Calculated properties

Q: What does r²SCAN-D4//ωB97X-D3(BJ) give for the gas-phase dissociative ionization e⁻ + SiH3(NCO) → SiH3⁺ + NCO + 2 e⁻ (remark: not checked against measurements)?
A: The reaction threshold energy from thermochemistry at 0 K is 13.08 eV.

Task: estimate the rev-vdW-DF2 result for the decomposition of adsorbed SiH2OC(CH3)(CHC(CH3)(O)) to adsorbed acetylacetonate and adsorbed SiH2 on the silicon-terminated (111) surface of CoSi2 (acac: acetylacetonate).
Answer: r(O···Si) of the scissile bond in the transition structure 2.40 angstrom, ν_imag of the transition state (magnitude, slab frozen) 113 cm-1, net adsorbate charge at the transition state from Bader analysis -1.45 e and change in forward activation energy on including zero-point energy -0.01 eV

Task: estimate the r²SCAN-D4//ωB97X-D3(BJ) result for the WClBr + Br⁺ + 2e⁻ channel in the electron ionization of gas-phase WClBr2 (remark: not checked against measurements; a ground state's spin is unsure).
Answer: reaction threshold energy from thermochemistry at 0 K 15.71 eV

Q: What does RPBE on rescaled rev-vdW-DF2 geometries give for the atomic S adsorbate on the Al-terminated RuAl (100) facet (S areal density 1.4 nm⁻², minimum-energy site) (remark: the same calculation in rev-vdW-DF2 missed its lab check on pure metals)?
A: The ΔE_ads for H2S(g) + * → S* + H2(g) (negative if exothermic) is -1.43 eV.

Task: estimate the optB88-vdW//r²SCAN+rVV10 result for the reaction MoCl5 → MoCl5* (in which the surface's Si-Si bond parts) on Si(100)-(2×1), with one H on each dimer atom (1.18 nm² cell) (remark: r2SCAN+rVV10 missed its lab check on barriers; a spin crossing wasn't calculated; a structure isn't fully relaxed; other bonds change too).
Answer: energy barrier with respect to the adsorbed state 1.02 eV and energy of the transition state with respect to the separated reactants 0.13 eV

Task: estimate the r2SCAN result for interfacial Ta in the Mo(110)/N-TiN(111) coincidence interface (N-terminated TiN) (site of lowest segregation energy, one solute atom per 0.98 nm², near-coincidence match of 14:13 surface cells, in-plane rotation 0.8°, misfit accommodated by straining TiN 0.2% and -2.7%) (remark: an idealized interface, with no sites tried inside the TiN).
Answer: shortest Ta-N distance from the solute 2.09 angstrom, shortest Ta-Mo distance from the solute 2.69 angstrom, Bader partial charge of the Ta impurity atom 1.39 e, Hirshfeld magnetic moment on the Ta solute atom 0.00 μ_B and Voronoi volume of the Ta solute 13.6 Å³

Q: What does HSE06 + transition-state theory with a kT/h prefactor give for V_O near the SiO2/GaN interface on the polar faces of GaN (3.0 Å into the amorphous SiO2 from interface 1, the Ga face, (0001), of GaN against SiO2, total charge 0, reaction: Si-Si + H2 → Si-H + H-Si) (remark: one path at one site in one model; may include a change elsewhere in the stack; not checked against measurements)?
A: The common logarithm of the forward rate coefficient in s⁻¹, with zero-point correction, at 125 °C is -21.0, the common logarithm of the forward rate coefficient in s⁻¹, with zero-point correction, at 400 °C is -6.9, the log10 kr (s⁻¹, ZPE-corrected, T = 125 °C) is -20.4 and the log10 kr (s⁻¹, ZPE-corrected, T = 400 °C) is -6.5.

Q: What does transition-state theory on optB88-vdW//r²SCAN+rVV10 give for the reaction Ru(tmm)(CO)3 → Ru(tmm)(CO)2* + CO* (Ru(tmm)(CO)3 = tricarbonyl(trimethylenemethane)ruthenium) at a full inhibitor layer of acetic acid (bound by AcOH → C2H3O2* + ½ H2; 7.4 per nm²), less one molecule per cell, on bare W(110) (1.48 nm² cell, gas at 10 Pa) (remark: not checked against measurements; a lower path may exist; an unconfirmed saddle; the inhibitors move aside, over an unknown barrier; with estimated vibrations)?
A: The Arrhenius Ea of the reaction from the adsorbed state at 250 °C is 2.08 eV, the common logarithm of the forward reaction rate coefficient (per second, from the adsorbed state) at 250 °C is -9.6, the log10 of the back-reaction rate constant in s⁻¹ at 250 °C is -7.6 and the log10 of the reaction probability per surface collision at 250 °C is -24.3.

Task: estimate the transition-state theory on ωB97M-V//r²SCAN+rVV10 result for the reaction O-H* + Ru(EtCp)2 → O-Ru(EtCp)* + EtCpH (Ru(EtCp)2 = bis(ethylcyclopentadienyl)ruthenium) at a full inhibitor layer of (3-aminopropyl)triethoxysilane (bound by APTES + H* → SiC7H18NO2* + C2H6O; 1.4 per nm²), less one molecule per cell, on OH-terminated amorphous SiO2 (4.1 OH nm⁻²) (1.45 nm² slab cell, gas phase at 10 Pa) (remark: not checked against measurements; one patch of a glass that a learned potential made; the slab has a lower form; with estimated vibrations).
Answer: Arrhenius Ea of the reaction from the adsorbed state at 250 °C 2.75 eV, common logarithm of the forward reaction rate coefficient (per second, from the adsorbed state) at 250 °C -15.4, log10 of the back-reaction rate constant in s⁻¹ at 250 °C 3.5, Arrhenius-form activation energy for release of the gaseous product from the surface at 250 °C 1.40 eV, log10 of the rate coefficient for desorption of the gaseous product in s⁻¹ at 250 °C 4.3 and log10 of the one-way (forward) rate per site in s⁻¹ at 250 °C, with no reverse reaction -18.1

Task: estimate the r²SCAN on r²SCAN+rVV10 geometries result for an N atom (bonded to H and 2 C, and to Al of the surface) of intact adsorbed HNMe2 on clean α-Al2O3(0001) (adsorbate coverage of 0.73 per nm²).
Answer: Bader charge on N in the ground state -1.29 e, Bader charge on N in the core-hole state, including the charge of the hole -1.25 e and adsorbate's uptake of Bader electrons in response to core ionisation (overstates the charge transfer) 0.11

Task: estimate the r2SCAN result for the hydrogen-nitrogen pair (H_i–N_S) in 2H-MoS2 (P6_3/mmc) (2H polytype, at the measured lattice, charge 0, C3v symmetry, local vibrational mode: the 4th highest of 5, 2-fold degenerate).
Answer: deuterium isotopic shift Δν in the harmonic approximation (D substituted for the defect H) -39.0 cm-1, harmonic H/D frequency ratio with the defect's H replaced by D 1.079 and ν_harm(¹⁵N) − ν_harm(¹⁴N) for isotopic substitution of the defect N -14.1 cm-1

Task: estimate the r²SCAN on r²SCAN+rVV10 geometries result for an S atom (in C2H5S; bonded to C, and to Zr of the surface; accepting 2 H bonds from O) of reacted EtSH (split into C2H5S (on Zr) and H (on O)) on hydroxylated monoclinic ZrO2(-111), with 4.5 bridging OH per nm² (coverage 0.75 per nm²) (remark: other products may be lower).
Answer: Bader charge on S in the ground state -0.61 e, Bader charge on S in the core-hole state, including the charge of the hole -0.34 e and adsorbate's uptake of Bader electrons in response to core ionisation (overstates the charge transfer) 0.31